Relaxed structures from a DFT study of CH3 adsorbed on Si-terminated C54-TiSi2(111) precovered with 17.6 Ti per nm²

They can include metastable forms and reference structures, such as a clean host or a free molecule. Learned potentials proposed many of the starting structures, and made any amorphous part.

A slab (CH3Si48Ti48, net moment 3.8 μB), relaxed in rev-vdW-DF2 with the first 30 atoms held:
100
Lattice="11.8869 0 0 -3.2621 11.4608 0 0 0 25" pbc="T T F"
Si 0.07 2.651 6
Si 6.014 2.651 6
Si 2.945 6.471 6
Si 8.889 6.471 6
Si -0.123 10.292 6
Si 5.82 10.292 6
Si 3.042 1.896 6.934
Si 8.986 1.896 6.934
Si -0.026 5.716 6.934
Si 5.917 5.716 6.934
Si 2.849 9.536 6.934
Si 8.792 9.536 6.934
Ti 5.072 0.384 7.256
Ti 11.016 0.384 7.256
Ti 2.004 4.204 7.256
Ti 7.947 4.204 7.256
Ti -1.065 8.024 7.256
Ti 4.879 8.024 7.256
Ti -0.968 3.448 8.19
Ti 4.975 3.448 8.19
Ti 1.907 7.269 8.19
Ti 7.85 7.269 8.19
Ti -1.162 11.089 8.19
Ti 4.782 11.089 8.19
Si 1.062 1.936 8.512
Si 7.005 1.936 8.512
Si 3.937 5.757 8.512
Si 9.88 5.757 8.512
Si 0.868 9.577 8.512
Si 6.812 9.577 8.512
Si 4.023 1.175 9.43
Si 9.965 1.174 9.43
Si 0.956 4.995 9.434
Si 6.897 4.994 9.434
Si -2.116 8.81 9.434
Si 3.829 8.813 9.432
Si 2.958 3.421 9.718
Si 8.897 3.419 9.715
Si -0.114 7.239 9.721
Si 5.831 7.238 9.723
Si 2.76 11.059 9.715
Si 8.705 11.057 9.715
Si -0.07 2.706 10.722
Si 5.864 2.704 10.724
Si 2.802 6.524 10.732
Si 8.734 6.523 10.742
Si -0.271 10.341 10.724
Si 5.672 10.345 10.725
Ti 1.969 1.207 11.008
Ti 7.91 1.211 11.005
Ti -1.101 5.032 11.015
Ti 4.849 5.033 11.021
Ti 7.716 8.849 11.01
Ti 1.776 8.851 11.009
Ti 10.88 0.365 11.849
Ti 4.929 0.367 11.852
Ti 1.87 4.193 11.855
Ti 7.807 4.184 11.855
Ti -1.203 7.999 11.864
Ti 4.74 8.009 11.859
Si 9.953 2.711 12.333
Si -2.127 10.351 12.346
Si 3.809 10.356 12.344
Si 4.014 2.72 12.357
Si 0.938 6.54 12.359
Si 6.885 6.529 12.391
Si 0.662 2.095 13.275
Si 6.597 2.089 13.279
Si 3.546 5.911 13.298
Si 9.478 5.915 13.325
Si 0.463 9.729 13.286
Si 6.402 9.732 13.275
Ti 2.786 0.677 13.62
Ti 8.729 0.67 13.606
Ti -0.283 4.494 13.595
Ti 2.591 8.313 13.617
Ti 8.529 8.326 13.619
Ti 5.674 4.492 13.658
Ti 2.587 3.59 14.325
Ti 8.537 3.571 14.297
Ti -0.475 7.398 14.349
Ti 5.455 7.422 14.349
Ti 2.389 11.227 14.318
Ti 8.34 11.232 14.312
Ti 10.578 2.204 14.939
Ti 4.636 2.208 14.962
Ti 1.571 6.028 14.966
Ti 7.577 6.041 15.037
Ti -1.499 9.859 14.952
Ti 4.435 9.862 14.953
Ti 1.443 1.428 15.696
Ti 7.403 1.41 15.688
Ti 4.327 5.232 15.713
Ti 1.267 9.066 15.698
Ti 7.183 9.118 15.686
Ti 10.197 5.182 15.767
C 8.652 5.847 17.135
H 7.583 6.14 17.287
H 9.247 6.643 17.629
H 8.768 4.903 17.714

A slab (CH3Si48Ti48, net moment 4.9 μB), relaxed in rev-vdW-DF2 with the first 30 atoms held:
100
Lattice="11.8869 0 0 -3.2621 11.4608 0 0 0 25" pbc="T T F"
Si 0.07 2.651 6
Si 6.014 2.651 6
Si 2.945 6.471 6
Si 8.889 6.471 6
Si -0.123 10.292 6
Si 5.82 10.292 6
Si 3.042 1.896 6.934
Si 8.986 1.896 6.934
Si -0.026 5.716 6.934
Si 5.917 5.716 6.934
Si 2.849 9.536 6.934
Si 8.792 9.536 6.934
Ti 5.072 0.384 7.256
Ti 11.016 0.384 7.256
Ti 2.004 4.204 7.256
Ti 7.947 4.204 7.256
Ti -1.065 8.024 7.256
Ti 4.879 8.024 7.256
Ti -0.968 3.448 8.19
Ti 4.975 3.448 8.19
Ti 1.907 7.269 8.19
Ti 7.85 7.269 8.19
Ti -1.162 11.089 8.19
Ti 4.782 11.089 8.19
Si 1.062 1.936 8.512
Si 7.005 1.936 8.512
Si 3.937 5.757 8.512
Si 9.88 5.757 8.512
Si 0.868 9.577 8.512
Si 6.812 9.577 8.512
Si 4.023 1.173 9.429
Si 9.966 1.173 9.431
Si 0.957 4.994 9.431
Si 6.895 4.995 9.433
Si -2.115 8.81 9.43
Si 3.831 8.808 9.439
Si 2.954 3.419 9.713
Si 8.896 3.42 9.718
Si -0.114 7.236 9.714
Si 5.826 7.242 9.731
Si 2.763 11.054 9.716
Si 8.705 11.058 9.712
Si -0.076 2.705 10.724
Si 5.867 2.701 10.724
Si 2.809 6.529 10.744
Si 8.731 6.52 10.744
Si -0.274 10.342 10.721
Si 5.67 10.343 10.73
Ti 1.965 1.208 11.001
Ti 7.912 1.205 11.005
Ti -1.098 5.03 11.009
Ti 4.846 5.027 11.014
Ti 1.772 8.848 11.006
Ti 7.716 8.85 11.003
Ti 4.928 0.359 11.847
Ti 10.885 0.37 11.848
Ti 1.869 4.185 11.851
Ti 7.803 4.184 11.859
Ti -1.198 8.002 11.852
Ti 4.753 8.007 11.894
Si 4.003 2.704 12.336
Si 9.95 2.712 12.345
Si -2.138 10.347 12.337
Si 0.941 6.527 12.352
Si 6.851 6.531 12.387
Si 3.809 10.356 12.354
Si 0.659 2.075 13.278
Si 6.601 2.063 13.272
Si 3.56 5.91 13.324
Si 9.491 5.874 13.28
Si 0.462 9.709 13.274
Si 6.435 9.701 13.294
Ti 2.78 0.653 13.6
Ti 8.737 0.658 13.604
Ti -0.265 4.479 13.62
Ti 5.667 4.465 13.622
Ti 2.597 8.314 13.613
Ti 8.548 8.278 13.571
Ti 2.578 3.558 14.31
Ti 8.528 3.556 14.324
Ti -0.485 7.387 14.324
Ti 2.359 11.215 14.323
Ti 8.345 11.206 14.33
Ti 5.454 7.365 14.495
Ti 4.631 2.18 14.936
Ti -1.494 9.833 14.939
Ti 4.504 9.85 14.934
Ti 10.585 2.195 14.95
Ti 1.577 6.012 14.96
Ti 7.547 5.997 14.959
Ti 1.461 1.395 15.692
Ti 7.393 1.385 15.681
Ti 4.331 5.068 15.723
Ti 10.292 5.199 15.697
Ti 1.257 9.027 15.688
Ti 7.271 9.004 15.691
C 5.226 8.567 16.715
H 4.708 7.616 16.951
H 4.455 9.351 16.993
H 5.995 8.664 17.517

A slab (CH3Si48Ti48, net moment 3.8 μB), relaxed in rev-vdW-DF2 with the first 30 atoms held:
100
Lattice="11.8869 0 0 -3.2621 11.4608 0 0 0 25" pbc="T T F"
Si 0.07 2.651 6
Si 6.014 2.651 6
Si 2.945 6.471 6
Si 8.889 6.471 6
Si -0.123 10.292 6
Si 5.82 10.292 6
Si 3.042 1.896 6.934
Si 8.986 1.896 6.934
Si -0.026 5.716 6.934
Si 5.917 5.716 6.934
Si 2.849 9.536 6.934
Si 8.792 9.536 6.934
Ti 5.072 0.384 7.256
Ti 11.016 0.384 7.256
Ti 2.004 4.204 7.256
Ti 7.947 4.204 7.256
Ti -1.065 8.024 7.256
Ti 4.879 8.024 7.256
Ti -0.968 3.448 8.19
Ti 4.975 3.448 8.19
Ti 1.907 7.269 8.19
Ti 7.85 7.269 8.19
Ti -1.162 11.089 8.19
Ti 4.782 11.089 8.19
Si 1.062 1.936 8.512
Si 7.005 1.936 8.512
Si 3.937 5.757 8.512
Si 9.88 5.757 8.512
Si 0.868 9.577 8.512
Si 6.812 9.577 8.512
Si 4.022 1.173 9.43
Si 9.966 1.175 9.43
Si 0.954 4.994 9.434
Si 6.899 4.995 9.434
Si -2.115 8.813 9.432
Si 3.828 8.81 9.434
Si 2.954 3.42 9.715
Si 8.9 3.421 9.718
Si -0.113 7.239 9.722
Si 5.83 7.24 9.722
Si 2.761 11.057 9.715
Si 8.703 11.059 9.715
Si -0.08 2.703 10.724
Si 5.873 2.706 10.723
Si 2.79 6.522 10.742
Si 8.745 6.524 10.732
Si -0.271 10.345 10.725
Si 5.672 10.341 10.724
Ti 1.967 1.211 11.005
Ti 7.912 1.207 11.008
Ti -1.095 5.032 11.02
Ti 4.843 5.031 11.015
Ti 1.773 8.848 11.011
Ti 7.719 8.85 11.009
Ti 4.936 0.365 11.849
Ti 10.872 0.366 11.852
Ti 1.863 4.183 11.855
Ti 7.813 4.193 11.856
Ti -1.203 8.008 11.859
Ti 4.74 7.999 11.864
Si 4.009 2.709 12.333
Si -2.136 10.355 12.343
Si 3.815 10.35 12.346
Si 9.956 2.718 12.356
Si 0.941 6.527 12.391
Si 6.88 6.539 12.358
Si 0.654 2.086 13.279
Si 6.607 2.093 13.276
Si 3.535 5.913 13.325
Si 9.491 5.909 13.298
Si 0.46 9.73 13.276
Si 6.407 9.727 13.286
Ti 2.786 0.668 13.607
Ti 8.73 0.675 13.62
Ti 5.661 4.492 13.595
Ti 2.586 8.323 13.62
Ti 8.535 8.311 13.617
Ti -0.27 4.489 13.658
Ti 2.594 3.567 14.298
Ti 8.532 3.587 14.325
Ti -0.487 7.419 14.35
Ti 5.469 7.396 14.349
Ti 2.397 11.23 14.315
Ti 8.333 11.224 14.318
Ti 4.635 2.201 14.94
Ti 10.579 2.205 14.962
Ti 1.632 6.035 15.037
Ti 7.515 6.025 14.964
Ti -1.507 9.859 14.952
Ti 4.445 9.855 14.952
Ti 1.458 1.407 15.688
Ti 7.388 1.427 15.698
Ti 10.271 5.231 15.714
Ti 1.242 9.113 15.687
Ti 7.212 9.062 15.699
Ti 4.252 5.181 15.769
C 2.707 5.837 17.139
H 1.637 6.12 17.3
H 3.297 6.635 17.635
H 2.833 4.89 17.713

A slab (CH3Si48Ti48, net moment 4.5 μB), relaxed in rev-vdW-DF2 with the first 30 atoms held:
100
Lattice="11.8869 0 0 -3.2621 11.4608 0 0 0 25" pbc="T T F"
Si 0.07 2.651 6
Si 6.014 2.651 6
Si 2.945 6.471 6
Si 8.889 6.471 6
Si -0.123 10.292 6
Si 5.82 10.292 6
Si 3.042 1.896 6.934
Si 8.986 1.896 6.934
Si -0.026 5.716 6.934
Si 5.917 5.716 6.934
Si 2.849 9.536 6.934
Si 8.792 9.536 6.934
Ti 5.072 0.384 7.256
Ti 11.016 0.384 7.256
Ti 2.004 4.204 7.256
Ti 7.947 4.204 7.256
Ti -1.065 8.024 7.256
Ti 4.879 8.024 7.256
Ti -0.968 3.448 8.19
Ti 4.975 3.448 8.19
Ti 1.907 7.269 8.19
Ti 7.85 7.269 8.19
Ti -1.162 11.089 8.19
Ti 4.782 11.089 8.19
Si 1.062 1.936 8.512
Si 7.005 1.936 8.512
Si 3.937 5.757 8.512
Si 9.88 5.757 8.512
Si 0.868 9.577 8.512
Si 6.812 9.577 8.512
Si 4.025 1.174 9.433
Si 9.964 1.171 9.432
Si 0.953 4.994 9.431
Si 6.898 4.991 9.434
Si -2.114 8.814 9.431
Si 3.83 8.816 9.431
Si 2.956 3.418 9.717
Si 8.899 3.418 9.719
Si -0.114 7.238 9.717
Si 5.83 7.236 9.715
Si 2.761 11.062 9.72
Si 8.705 11.06 9.716
Si -0.077 2.701 10.725
Si 5.866 2.706 10.74
Si 2.799 6.52 10.724
Si 8.742 6.523 10.729
Si -0.266 10.345 10.727
Si 5.674 10.344 10.726
Ti 1.971 1.21 11.01
Ti 7.914 1.209 11.015
Ti -1.101 5.028 11.009
Ti 4.844 5.03 11.017
Ti 1.778 8.847 11.008
Ti 7.72 8.85 11.009
Ti 1.858 4.191 11.845
Ti 4.933 0.374 11.861
Ti 10.883 0.365 11.855
Ti 7.816 4.185 11.859
Ti -1.202 8.004 11.855
Ti 4.742 8.004 11.851
Si 0.939 6.535 12.343
Si -2.125 10.352 12.348
Si 3.994 2.735 12.371
Si 9.956 2.708 12.357
Si 6.883 6.53 12.35
Si 3.82 10.355 12.351
Si 0.685 2.087 13.295
Si 6.618 2.073 13.296
Si 3.539 5.867 13.293
Si 9.483 5.903 13.296
Si 0.478 9.714 13.282
Si 6.414 9.718 13.285
Ti 2.81 0.652 13.62
Ti 8.754 0.664 13.635
Ti -0.271 4.492 13.613
Ti 5.688 4.478 13.636
Ti 2.608 8.3 13.61
Ti 8.542 8.306 13.616
Ti 8.545 3.579 14.335
Ti -0.477 7.399 14.32
Ti 5.457 7.394 14.316
Ti 2.399 11.203 14.327
Ti 8.339 11.209 14.322
Ti 2.554 3.571 14.389
Ti 4.645 2.192 14.966
Ti 10.612 2.197 14.968
Ti 1.58 6.04 14.954
Ti 7.511 6.025 14.966
Ti -1.492 9.838 14.953
Ti 4.451 9.833 14.958
Ti 1.498 1.372 15.708
Ti 7.406 1.402 15.696
Ti 4.311 5.174 15.717
Ti 10.293 5.226 15.703
Ti 1.266 9.045 15.696
Ti 7.21 9.036 15.695
C 3.262 3.119 16.65
H 3.96 2.321 17.039
H 2.274 2.864 17.128
H 3.498 3.996 17.326

A slab (CH3Si48Ti48, net moment 4.1 μB), relaxed in rev-vdW-DF2 with the first 30 atoms held:
100
Lattice="11.8869 0 0 -3.2621 11.4608 0 0 0 25" pbc="T T F"
Si 0.07 2.651 6
Si 6.014 2.651 6
Si 2.945 6.471 6
Si 8.889 6.471 6
Si -0.123 10.292 6
Si 5.82 10.292 6
Si 3.042 1.896 6.934
Si 8.986 1.896 6.934
Si -0.026 5.716 6.934
Si 5.917 5.716 6.934
Si 2.849 9.536 6.934
Si 8.792 9.536 6.934
Ti 5.072 0.384 7.256
Ti 11.016 0.384 7.256
Ti 2.004 4.204 7.256
Ti 7.947 4.204 7.256
Ti -1.065 8.024 7.256
Ti 4.879 8.024 7.256
Ti -0.968 3.448 8.19
Ti 4.975 3.448 8.19
Ti 1.907 7.269 8.19
Ti 7.85 7.269 8.19
Ti -1.162 11.089 8.19
Ti 4.782 11.089 8.19
Si 1.062 1.936 8.512
Si 7.005 1.936 8.512
Si 3.937 5.757 8.512
Si 9.88 5.757 8.512
Si 0.868 9.577 8.512
Si 6.812 9.577 8.512
Si 4.02 1.172 9.433
Si 9.967 1.175 9.432
Si 0.956 4.992 9.434
Si 6.895 4.99 9.431
Si -2.114 8.816 9.428
Si 3.828 8.815 9.432
Si 2.952 3.419 9.72
Si 8.904 3.422 9.72
Si -0.111 7.236 9.716
Si 5.827 7.236 9.712
Si 2.761 11.062 9.72
Si 8.703 11.06 9.716
Si -0.077 2.706 10.726
Si 5.862 2.697 10.73
Si 2.798 6.53 10.74
Si 8.745 6.518 10.718
Si -0.276 10.344 10.731
Si 5.677 10.347 10.72
Ti 1.963 1.208 11.01
Ti 7.916 1.212 11.013
Ti -1.087 5.037 11.025
Ti 4.837 5.028 11.007
Ti 7.718 8.847 11.003
Ti 1.77 8.855 11.009
Ti -1.206 8.009 11.845
Ti 4.749 8.01 11.849
Ti 4.929 0.35 11.864
Ti 10.88 0.373 11.856
Ti 1.867 4.181 11.866
Ti 7.805 4.176 11.854
Si 6.876 6.524 12.33
Si -2.142 10.346 12.349
Si 3.827 10.367 12.347
Si 3.993 2.697 12.352
Si 9.968 2.728 12.365
Si 0.951 6.531 12.373
Si 0.668 2.098 13.299
Si 6.601 2.066 13.287
Si 3.523 5.914 13.316
Si 9.47 5.869 13.264
Si 0.451 9.716 13.322
Si 6.415 9.732 13.28
Ti 2.779 0.66 13.617
Ti 8.744 0.672 13.624
Ti 5.653 4.475 13.591
Ti 2.6 8.331 13.581
Ti 8.527 8.296 13.602
Ti -0.256 4.49 13.683
Ti 2.603 3.598 14.348
Ti 8.519 3.566 14.326
Ti -0.536 7.389 14.275
Ti 5.472 7.398 14.31
Ti 2.411 11.207 14.34
Ti 8.341 11.223 14.326
Ti 7.512 6.016 14.933
Ti 4.447 9.834 14.95
Ti 4.642 2.187 14.958
Ti 10.582 2.205 14.968
Ti 1.598 6.155 15.045
Ti -1.519 9.834 14.964
Ti 1.466 1.405 15.701
Ti 7.403 1.391 15.701
Ti 4.436 5.179 15.695
Ti 10.228 5.244 15.695
Ti 7.203 9.04 15.689
Ti 1.247 8.86 15.778
C 1.651 7.237 17.168
H 1.83 6.157 17.375
H 2.542 7.764 17.577
H 0.768 7.51 17.787
